DFT results

SnSSe, free-standing 2D crystal
functional: r2SCAN
remark: doubtful
ionisation energy: 6.41 eV